Crystal	Space group	Case	Functional	Remark	Result
tetragonal TiSrO3	-	titanium-site zirconium (Zr_Ti), charge 0, atom: O with 1 Ti at 1.93 Å, 1 Zr at 2.04 Å and 4 Sr at 2.64 to 2.97 Å, 2.0 Å from the defect	HSE06 ΔSCF on r²SCAN geometries	such values missed their lab check	O 1s binding energy shift with respect to the corresponding site in the pristine bulk 0.10 eV; O 1s binding energy minus its site-averaged value in the defect-free lattice 0.11 eV
hydroxylated monoclinic ZrO2(-111), with 4.5 bridging OH per nm²	-	O atom (bonded to C, and to Zr of the surface; accepting an H bond from O) of intact adsorbed acetylacetone (enol), coverage 0.75 per nm²	HSE06 ΔSCF on r²SCAN+rVV10 geometries	not checked against measurements; at best metastable, as a reacted form is lower; a bond of the surface opens	shift in oxygen 1s binding energy from that of oxygen bonded to carbon in acetylacetone vapor -1.27 eV
a-InGaZnO (In:Ga:Zn = 4:1:1)	-	O atom (of a hydroxyl; neighbours In at 2.18 Å (which has 6 O), In at 2.18 Å (6 O), In at 2.27 Å (6 O); H at 0.980 Å; 0.98 Å from the defect) at interstitial H (charge -1; as a hydroxyl; nearest metals Zn at 2.3 Å, In at 2.5 Å, In at 2.6 Å, In at 2.6 Å and In at 2.8 Å)	LAK ΔSCF on r²SCAN geometries	a learned potential made the glass; it may ionize in a larger cell; metals trap two of the electrons, and in HSE06 such forms are almost never as stable as charge +1; without the cell's charged background, about 0.2 eV higher per unit of positive charge	XPS chemical shift ΔEb of the O 1s level relative to its mean in the defect-free film 1.59 eV
indium zinc oxide (amorphous, 1 In per 5 Zn)	-	O atom (neighbours Zn at 1.99 Å (which has 4 O), Zn at 2.01 Å (3 O), Zn at 2.05 Å (4 O), In at 2.12 Å (5 O); 2.96 Å from the defect) at an O vacancy holding one H (charge -1; as H on metal; the missing O was bonded to 4 Zn; nearest metals Zn at 1.8 Å, Zn at 1.9 Å, Zn at 2.1 Å, Zn at 2.7 Å and Zn at 3.1 Å)	LAK ΔSCF on r²SCAN geometries	not checked against measurements; a learned potential made the glass; it may ionize in a larger cell; metals trap two of the electrons, and in HSE06 such forms are almost never as stable as charge +1; without the cell's charged background, about 0.2 eV higher per unit of positive charge	XPS chemical shift ΔEb of the O 1s level relative to its mean in the defect-free film -0.13 eV
amorphous Al2O3 with a surface OH density of 7.2 nm⁻²	-	O atom (bonded to C and Si, and to Al of the surface) of intact adsorbed SiMe3(OEt), surface coverage 0.90 nm⁻²	HSE06 ΔSCF on r²SCAN+rVV10 geometries	not checked against measurements; one small patch, and a learned potential made the glass; the surface is metastable, as it has a lower form	core-level O 1s binding-energy shift (relative to O bonded to C and Si in gaseous SiMe3(OEt)) 1.09 eV
amorphous HfO2 capacitor with TiN(001) electrodes and 5.2 excess O atoms per nm²	-	O atom (bonded to 1 H at 0.97 Å, 1 Ti at 2.20 Å and 2 Hf at 2.33 to 2.35 Å; bonded to the added H; 2.1 Å into the amorphous HfO2 from the electrode's outer plane) at H on O's site (2.6 Å into the amorphous HfO2 from the electrode's outer plane) in a stack	r²SCAN ΔSCF	atoms' shifts narrowly missed their lab check; one small model of the interface; the stack has a lower, rebuilt form; atoms move off their sites; the shift's zero is unsure by a few tenths of an eV	ΔBE(O 1s) vs. the defect-free a-HfO2 average at 3–5.5 Å from the metal 1.86 eV
wurtzite AlN	P63mc	O on N's site next to S on N's site, charge 0, atom: O with 3 Al at 1.76 to 1.88 Å, part of the defect	r²SCAN ΔSCF	such values missed their lab check	O 1s BE shift referenced to the oxygen-on-nitrogen defect with charge +1 -2.78 eV; initial-state contribution to the O 1s core-level shift relative to substitutional O on the N site in charge state +1 -2.72 eV; final-state contribution to the O 1s core-level shift relative to O on the N site in charge state +1 -0.06 eV
SiO2-covered Si(001)	-	O atom (bonded to 1 P at 1.61 Å and 1 Si at 1.61 Å with an angle of 173°; bonded to the added P; 3.8 Å into the amorphous SiO2 from the interface) at a Si dangling bond (backed by three O) with P in place of the Si (charge 0; 3.1 Å into the amorphous SiO2 from the interface) in a stack	r²SCAN ΔSCF on HSE06 geometries	atoms' shifts narrowly missed their lab check; one small model of the interface	O 1s binding energy shift relative to the average inside the defect-free amorphous SiO2 -0.13 eV
clean Mo(110) surface	-	O atom (bonded to C, and to 2 Mo of the surface; one of 2 alike) of intact adsorbed CoCp(CO)2, surface coverage 0.89 nm⁻²	PBEsol ΔSCF on r²SCAN+rVV10 geometries	not checked against measurements	core-level O 1s binding-energy shift (relative to O bonded to C in gaseous CoCp(CO)2, after adding the adsorbate-free surface's work function) -2.88 eV
ZnGaInO4	P2/m	gallium-site platinum (Pt_Ga), Ga and Zn ordered in rows, charge -1, atom: O with 2 Zn at 1.89 Å and 1 Ga at 1.90 Å, 2.7 Å from the defect	r²SCAN ΔSCF	such values missed their lab check	O 1s binding energy shift with respect to the corresponding site in the pristine bulk -1.45 eV; O 1s binding energy minus its site-averaged value in the defect-free lattice -1.37 eV; initial-state O 1s binding-energy shift with respect to the corresponding site in the pristine crystal -1.34 eV; final-state relaxation contribution to the O 1s BE shift from the perfect-lattice value at the same site -0.11 eV
(101)-oriented α-cristobalite SiO2 with a single-silanol surface concentration of 4.9 × 10¹⁴ cm⁻²	-	O atom (in C4H15HfN2O3Si; bonded to Si and Hf; accepting an H bond from O) of the adsorbed product of the step Hf-O-H* + SiH(NMe2)3 → Hf-O-SiH(NMe2)2* + HNMe2 (earlier: HfCl4 binds at O-H and loses Cl as HCl, then H2O replaces the grafted group's Cl with OH, releasing HCl (three times)), surface coverage 0.61 nm⁻²	HSE06 ΔSCF on r²SCAN+rVV10 geometries	not checked against measurements; the product may have lower forms	ΔEB(O 1s) relative to O bound to 2 H in H2O(g) -3.16 eV
amorphous In-Zn oxide (In:Zn = 1:3)	-	O atom (neighbours Zn at 1.89 Å (which has 4 O), Zn at 1.94 Å (4 O), Zn at 1.98 Å (4 O), Zn at 2.08 Å (4 O)), defect-free, quenched sample 2	r²SCAN ΔSCF	not checked against measurements; a learned potential made the glass	XPS chemical shift ΔEb of the O 1s level relative to its mean in the defect-free film 0.53 eV
amorphous Al2O3 film on amorphous InGaZn4O7	-	O atom (bonded to 1 Al at 1.78 Å, 1 Ga at 1.84 Å and 1 Zn at 2.03 Å; 3.4 Å from the defect's centre; 1.2 Å into the amorphous InGaZn4O7 from the interface) at an O vacancy with added NH (charge 0; at the interface) in a stack	HSE06 ΔSCF	atoms' shifts narrowly missed their lab check; one small model of the interface; includes a wider rearrangement of the stack; atoms move off their sites	O 1s chemical shift relative to the same atom in the absence of the defect -1.30 eV
a-InGaZnO (In:Ga:Zn = 3:1:2)	-	O atom (neighbours Zn at 2.01 Å (which has 4 O), In at 2.14 Å (5 O), In at 2.21 Å (6 O), In at 2.23 Å (5 O)), pristine, quenched model 4	HSE06 ΔSCF on r²SCAN geometries	not checked against measurements; a learned potential made the glass	XPS chemical shift ΔEb of the O 1s level relative to its mean in the defect-free film 0.31 eV
β-Ga2O3	C2/m	interstitial O, charge 0, on the O site with 3 Ga at 1.84 to 1.94 Å, atom: O with 1 O at 1.45 Å and 1 Ga at 1.91 Å, part of the defect	r²SCAN ΔSCF	such values missed their lab check	O 1s binding energy minus its site-averaged value in the defect-free lattice 1.03 eV; initial-state contribution to the O 1s core-level shift relative to the average over O sites in the perfect crystal 0.86 eV; core-hole screening component of the O 1s XPS chemical shift with respect to the mean over oxygen sites in the defect-free crystal 0.17 eV
amorphous ZrO2 film on amorphous Al2O3	-	O atom (bonded to 2 Al at 1.84 to 1.92 Å and 1 Zr at 2.10 Å; 2.2 Å from the defect's centre; 0.4 Å into the amorphous Al2O3 from the interface) at an O vacancy (charge +2; 0.6 Å into the amorphous ZrO2 from the interface) in a stack	r²SCAN ΔSCF on HSE06 geometries	atoms' shifts narrowly missed their lab check; one small model of the interface; includes a wider rearrangement of the stack; includes this model's interface dipole	O 1s binding energy shift relative to the average inside the defect-free amorphous ZrO2 2.13 eV